r²SCAN+rVV10 run on clean Pt(111), Zn atom (bonded to 3 Pt of the surface) of the adsorbed product of the step ZnEt* → Zn* + Et* (earlier: ZnEt2 dissociates at its bond to Et), adsorbate coverage of 0.94 per nm² (remark: the program warned about the relaxation's electronic state; the product may have lower forms) finished: shortest Zn(adsorbate)–Pt(surface) bond length = 2.45 angstrom, longest adsorbate–surface Zn–Pt bond = 2.49 angstrom, height z (z = 0 at the top heavy atom of the adsorbate-free surface) = 1.9 angstrom